| formula | symmetry | system | method | remark | result |
|---|---|---|---|---|---|
| monoclinic As1 In6 N2 P3 | Cm | As-site Si (Si_As), substitution level 1/4 | DFT-HSE06 | - | calculated highest occupied to lowest unoccupied eigenvalue gap 0.078 eV; maximum atom-resolved spin moment 0.230 μB |
| NiAs-type TiSe | - | Ti-site Ir (Ir_Ti), substitution level 1/18 | DFT-HSE06 | doubtful: the cells may differ in a second way, such as a distortion that only some of them made, so their differences needn't come from the stated change | density of states N(E) averaged over approximately E_F ± 0.4 eV 0.470 states/eV per atom |
| trigonal C1 Hf1 In1 Nb1 | P-3m1 | - | HSE12s | - | calculated energy band gap 0.00 eV |
| ZrPdSb | Pnma | (001) surface, 15.8 Å film | DFT-HSE06 | - | density of states N(E) averaged over approximately E_F ± 0.2 eV 0.420 states/eV per atom |
| monoclinic Nb1 O5 V1(010) surface | P2_1/m | 5.5 Å thick | DFT-HSE06 | - | EA 4.42 eV |
| monoclinic Au3 Ga1 Sn1(001) surface | P2_1/m | 8.6 Å thick | r2SCAN+SOC | - | density of states N(E) averaged over approximately E_F ± 0.2 eV 0.396 states/eV per atom |
| CaMn4Al8 | Immm | - | DFT-HSE06 | not the ground state; doubtful | density of states N(E) averaged over approximately E_F ± 0.4 eV 0.369 states/eV per atom |
| In8Te2Se3S3 | Cm | sheet, 2 layers | r2SCAN+D3(BJ) | doubtful | EA 4.20 eV |
| trigonal Pd1 Rh1(11-20) surface | P3m1 | 6.8 Å thick | r2SCAN+SOC | - | work function 4.67 eV |
| orthorhombic As1 Ni2 Sn1(001) surface | Pmmn | 6.5 Å thick | r2SCAN+rVV10 | - | work function 3.97 eV |
| cubic K2 O6 Ru1 Sc1 | Fm-3m | K-site Ba (Ba_K), substitution level 1/8 | DFT-HSE06 | - | density of states N(E) averaged over approximately E_F ± 0.4 eV 0.379 states/eV per atom |
| NiAs-type MgTe | P6_3/mmc | Te-site Ge (Ge_Te), with 4.17% germanium | DFT-r2SCAN | doubtful | maximum atom-resolved spin moment 0.742 μB |
| orthorhombic Ba2 O6 Ru1 Ti1 | Cmmm | - | HSEsol | - | maximum atom-resolved spin moment 1.118 μB |
| monoclinic Ca4 In1 Pd1(100) surface | C2/c | 8.5 Å thick | DFT-PBEsol | - | work function 2.53 eV |
| cubic Hf6 In2 N1 | Fm-3m | neutral Hf vacancy (V_Hf), 36-atom supercell | DFT-r2SCAN | - | mean outward relaxation of the nearest neighbours around the defect 0.193 Å; greatest distance moved by any host atom 0.193 Å |
| monoclinic N1 O3 Zr8 | C2/m | neutral O vacancy (V_O) (site 1 of 2), 36-atom supercell | DFT-r2SCAN | - | density of states N(E) averaged over approximately E_F ± 0.4 eV 0.478 states/eV per atom |
| tetragonal Br5 In2 K3(110) surface | I4/mmm | 9.8 Å thick | DFT-HSE06 | - | E_surf 0.09 J/m² |
| tetragonal Co2 Fe2 Pd1(110) surface | I4/mmm | 7.9 Å thick | DFT-r2SCAN | - | net magnetic moment μ 1.99 μB per atom |
| trigonal Cu1 In1 Lu1 | P31m | Lu-site Ca (Ca_Lu), substitution level 1/9 | DFT-PBEsol | - | energy of substitution 0.43 eV |
| monoclinic Au2 Sn2 Sr3(001) surface | C2/m | 15.1 Å thick | optB88-vdW | - | density of states N(E) averaged over approximately E_F ± 0.2 eV 0.817 states/eV per atom |
| tetragonal Al1 Rh9 V2 | P4/mmm | - | HISS | - | density of states N(E) averaged over approximately E_F ± 0.4 eV 0.454 states/eV per atom |
| Zr2Pd9Ge | P4/mmm | Ti substituting for Zr, 1 in 4 | DFT-r2SCAN | - | density of states N(E) averaged over approximately E_F ± 0.4 eV 0.251 states/eV per atom |
| GaAlP2 | R-3m | (11-20) surface, 7.7 Å film | DFT-r2SCAN | - | EA 4.23 eV |
| tetragonal Zn1 Zr5 | P4/mmm | - | DFT-r2SCAN | - | a 3.236 Å; c-axis length 12.49 Å; calculated density 6.617 g/cm3; nearest-neighbor distance averaged over all atoms 3.048 Å; minimum atomic pair distance r_min 2.908 Å |